Calculated properties

an isolated pair of neutral V and Zr atoms (lowest electronic state found, head-on collision, by centre-of-mass energy) was studied in scalar-relativistic r²SCAN (remark: not checked against measurements), where its distance of closest approach (at 1000 eV) equals 0.577 Å and its distance of closest approach (at 3000 eV) equals 0.3976 Å.

The reaction N-AlMe(OiPr)* + NH3 + NH3 → N-Al(NH2)(OiPr)* + CH4 + NH3 (co-reactant's ligand exchange; following N-H* + AlMe2(OiPr) → N-AlMe(OiPr)* + CH4; the grafted Al is bonded to one N and one NH2 of the surface) on AlN(10-10) passivated with NH₂ on Al and H on N, one on each top-layer atom (0.93 nm² cell) was studied in rev-vdW-DF2//r²SCAN+rVV10 (remark: r2SCAN+rVV10 missed its lab check on barriers; a higher saddle may lie on the way; the saddle covers only a later part of the step), where its activation barrier (from the adsorbed state) equals 2.20 eV, its transition-state energy (relative to the separated reactants) equals 1.40 eV, its reverse barrier (from the adsorbed products) equals 2.31 eV and its overall barrier (largest rise from any state to a later one, desorption included) equals 2.20 eV.

The reaction O-InMe2* + H2O → O-InMe(OH)* + CH4 (co-reactant's ligand exchange; following O-H* + InMe3 → O-InMe2* + CH4; the grafted In is bonded to one O and one OH of the surface) on hydroxylated (111) surface of bixbyite-type In₂O₃, bearing 3.4 bridging OH groups per square nanometre (1.78 nm² cell) was studied in r²SCAN+rVV10, where its H-C distance at the transition state (a bond that the reaction forms) equals 1.41 Å, its In-O distance at the transition state (a bond that the reaction forms) equals 2.43 Å, its O-H distance at the transition state (a bond that the reaction breaks) equals 1.24 Å, its In-C distance at the transition state (a bond that the reaction breaks) equals 2.43 Å and its lower bound on the transition state's imaginary frequency equals 1204 cm-1.

Within optB88-vdW//rev-vdW-DF2, RhCl2 adsorbed on Si-terminated MnP-type RhSi(011) (axes b < a < c) (remark: the same calculation in rev-vdW-DF2 missed its lab check; some starts fell apart, so it may be short-lived) is found to have a formation energy (against Rh(s), HCl(g) and H2(g)) of -1.78 eV.

Within B3LYP-D4/C-PCM, the second transition state in the aqueous cleavage of the Si-N bond of Si(OH)3-NHSiH3 (a cluster model of silicon nitride) by NH2OH (by its O) (3 further explicit waters, etchant at 1 mol/L, associative path; at this point: H transfer) is found to have a Si-N distance (bond to the leaving group) of 1.993 Å and a magnitude of the imaginary frequency of 987 cm-1.

the dissociation of adsorbed CCH₂CHC into adsorbed CCHCHC and H on Rh(211) was studied in harmonic transition-state theory on RPBE//rev-vdW-DF2, where its log10 of the forward rate constant in s⁻¹ (200 °C) equals 6.7, its log10 of the forward rate constant in s⁻¹ (300 °C) equals 7.8, its log10 of the forward rate constant in s⁻¹ (400 °C) equals 8.6 and its log10 of the backward rate constant in s⁻¹ (300 °C, per site at unit coverages) equals 4.9.

Within r²SCAN-D4//ωB97X-D3(BJ), the gas-phase dissociation GeMe(SiH3) → Ge(SiH3) + CH3 (remark: not checked against measurements) is found to have a bond dissociation energy at 0 K of 2.46 eV.

La on Ge's site in GeSi3 (space group P-4m2) (an ordered alloy) was studied in HSE06 (remark: less sure for a partly filled d or f shell; this method missed its lab check), where its transition level above valence band (+1/-1) equals 0.43 eV and its transition level below conduction band (+1/-1) equals 0.50 eV.